At the HISS level, ordered Sc₃Ga₀.₂₅Al₀.₇₅ (P4/mmm, #123) shows a density of states N(E) averaged over approximately EF ± 0.4 eV of 1.048 states/eV per atom.
According to SevenNet-0 (machine-learned potential), a neutral Te vacancy (site 1 of 6) in WMo3S2Te6 (Pm) (24-atom cell, from the pure elements) (remark: doubtful: it includes the strain energy of another functional's geometry) has a formation enthalpy of 1.54 eV.
At the r²SCAN level, a (100) slab of ordered BaS₀.₂Se₀.₈ (Immm, #71) (6.9 Å thick film) shows an E_vac − E_CBM of 2.18 eV.
According to vdW-DF3-opt1, Cl_{N} (next to 2 Hf and 4 Sc) in Hf₃Sc₅N₈ (R3̄m, #166) (1/16 substitution) (remark: doubtful: it includes the strain energy of another functional's geometry) has an energy of substitution of 3.74 eV.
According to HISS, a (112̄0) slab of HgCaBr₂ (R3̄m, #166) (8.3 Å thick film) has an E_vac − E_CBM of 2.31 eV.
According to HSE, a (010) slab of ZnSnCdO₃ (P2₁/m, #11) (6.6 Å thick film) has an E_vac − E_CBM of 3.56 eV.
At the evGW0@r2SCAN level, Rb2K2Zn2SiGe (Amm2) shows a theoretical energy gap of 1.19 eV.
At the GW (G₀W₀@r2SCAN) level, a (100) slab of Na₂KP (Pmmn, #59) (9.8 Å thick film) shows a theoretical energy gap of 1.15 eV.
According to GGA-PBEsol, Mg2TaN3 (C2/m) has an E_f of -1.21 eV atom⁻¹.
At the r²SCAN level, Fe₅Hf (F4̄3m, #216) shows a net magnetic moment μ of 1.95 μB per atom.
According to r2SCAN+D3(BJ), W substituting for Ge in Zr3GeO8 (I-42m) (1 in 4) has a theoretical largest gap near EF of 2.781 eV and a theoretical HOMO-LUMO gap of 1.204 eV.
According to HSE12, the (110) surface of Nb5CrMn4 (P4/mmm) (8.6 Å film) (remark: doubtful: it includes the strain energy of another functional's geometry) has a γ_surf of 0.80 J m⁻².
According to GGA-PBEsol, RuNb₂ (Fmmm, #69) has a bulk modulus B0 of 233 GPa.
At the HSE level, a (100) slab of Zn₂CdSSe₂ (I4̄m2, #119) (6.0 Å thick film) shows a mean NN distance of 2.412 Å, a film thickness measured between the outermost atomic centers of 4.505 Å and a closest atom–atom distance of 2.309 Å.
According to r²SCAN, strontium hexafluorogermanate (SrGeF₆) (Fm3̄m, #225) has a CBM effective mass of 0.64 m0.
At the HSE level, neutral Al_{Y} in AlY₃O₆ (R3̄, #148) (40-atom simulation cell) shows a theoretical largest gap near EF of 5.843 eV and a theoretical HOMO-LUMO gap of 5.843 eV.